Calculated properties

gaseous BF3(thf) (name: trifluoro(tetrahydrofuran)boron) was studied in binary-encounter-Bethe (BEB) theory on G0W0 levels//ωB97X-D3(BJ) (remark: this method missed its lab check), where its peak value of the total electron ionisation cross-section Q_ion equals 16.3 Å².